First-principles data

Compound  Symmetry  Case  Functional  Remark  Result
ordered Co3Al1.5Ga2.5  Pm  -  DFT (r2SCAN)  -  electronic density of states near the Fermi level (within about 0.4 eV) 0.683 states/eV per atom
Rb2NbCl6  Fm-3m  -  HSEsol  doubtful: the cells may be in different spin or electronic states, so their differences needn't come from the stated change  electronic density of states near the Fermi level (within about 0.4 eV) 0.771 states/eV per atom
Sc3HfAl8  Cm  V_Al⁰ defect (site 2 of 4), calculated in a cell of 36 atoms  BLYP  -  electronic density of states near the Fermi level (within about 0.4 eV) 0.607 states/eV per atom
Fe5Al8  I-43m  -  DFT-LDA  -  electronic density of states near the Fermi level (within about 0.4 eV) 0.613 states/eV per atom; spin polarization ratio near the Fermi energy -47.83 %; maximum local spin moment 1.649 μB